Computed values

LDA predicts that monoclinic Sc3CuPt (P2/m, no. 10) has a density of states within about 0.2 eV of the Fermi energy of 0.996 states/eV per atom.

r²SCAN gives corundum-type V2O3 (R-3c, no. 167) ([0001], [11-20] shear strain component = +3.38%) a density of states within about 0.2 eV of the Fermi energy of 0.492 states/eV per atom, a spin polarisation near the Fermi level of 100 %, a largest single-site spin moment (m_max) of 1.907 μ_B, an elastic strain energy of 2.993 meV atom⁻¹ and a shear component of the stress tensor of 2.993 GPa. In experiments on unstrained V2O3 (R-3c), the ordered moment is 1.2 μB (for V).

OFR2 predicts that VNi2Ge (I4/mmm) has a density of states within about 0.2 eV of the Fermi energy of 1.054 states/eV per atom, a mean Fermi speed of 1.778 10⁵ m/s, a spin polarisation near the Fermi level of 35.66 % and a largest single-site spin moment (m_max) of 0.774 μ_B.

GGA-PBEsol predicts that HfTiAg (P4/mmm) has a density of states within about 0.2 eV of the Fermi energy of 0.512 states/eV per atom and an energy relative to the I4mm phase of 3.41 meV atom⁻¹.

LAK gives tetragonal ordered Cd0.5Hg0.5Se0.5Te0.5 (P4/nmm, no. 129) a density of states within about 0.2 eV of the Fermi energy of 0.396 states/eV per atom.

vdW-DF predicts that monoclinic Ag3Cu7 (C2/m, no. 12) has a density of states within about 0.2 eV of the Fermi energy of 0.270 states/eV per atom.

rev-vdW-DF2 gives HfTiZr4Si4 (P4/m) (+2% biaxial strain in the (001) plane) a density of states within about 0.2 eV of the Fermi energy of 0.894 states/eV per atom.

GGA-PBEsol gives NiAs-type NbS (P63/mmc, no. 194) (uniaxially strained by -1.5% along [11-20]) a density of states within about 0.2 eV of the Fermi energy of 0.655 states/eV per atom, a mean Fermi speed of 5.251 10⁵ m/s, an elastic strain energy of 1.517 meV atom⁻¹ and an applied uniaxial stress (σ > 0 for tension) of -2.372 GPa.